With r²SCAN+rVV10 on r²SCAN geometries, we obtain for one impact of a neutral 25 eV He atom on bare W(100) surface (incident along the normal, on a line that passes 0.77 Å from W at the top and 1.23 Å from W 1.5 Å below the top, slab at 0 K, at the moment of the greatest force on the projectile) (remark: not checked against measurements; one trajectory, not a mean) a potential energy (relative to the slab at rest and the projectile far away) of 22.50 eV.